Simulation summary

[DD-PBE0 on HSE06 geometries] monoclinic ZrO2, defect pair of La substituting for Zr and the O vacancy, charge 0, spin 1/2, on the O site with 3 Zr at a mean 2.09 Å, about C1 symmetry, nucleus: O with 4 Zr at 2.09 to 2.28 Å, 2.09 Å from the atom with the most spin: ¹⁷O hyperfine coupling (A_xx + A_yy + A_zz)/3 = -6.56 MHz, ¹⁷O dipolar hyperfine coupling T (A∥ = a_iso + 2T) = -1.51 MHz, ¹⁷O quadrupole coupling constant = -0.78 MHz, local spin population from Voronoi analysis = 0.010 electrons
[r²SCAN on HSE06 geometries] alpha-Al2O3, Nb substituting for Al, charge 0, spin 1, about C3 symmetry, nucleus: O with 3 Al at 1.82 to 1.97 Å and 1 Nb at 2.04 Å, 2.04 Å from the atom with the most spin, mean of 3 alike (remark: in a test radical the isotropic part was over 25% off the all-electron value): ¹⁷O hyperfine coupling (A_xx + A_yy + A_zz)/3 = -2.40 MHz, ¹⁷O dipolar hyperfine coupling T (A∥ = a_iso + 2T) = 1.99 MHz
[r²SCAN on HSE06 geometries] monoclinic HfO2 in P2_1/c, monoclinic, defect pair of C substituting for O and an interstitial Cu atom, charge 0, spin 1/2, on the O site with 4 Hf at a mean 2.20 Å, about C1 symmetry, nucleus: O with 4 Hf at 2.11 to 2.27 Å, 2.73 Å from the atom with the most spin (remark: in a test radical the isotropic part was over 25% off the all-electron value): ¹⁷O hyperfine coupling (A_xx + A_yy + A_zz)/3 = -9.38 MHz, ¹⁷O dipolar hyperfine coupling T (A∥ = a_iso + 2T) = -3.08 MHz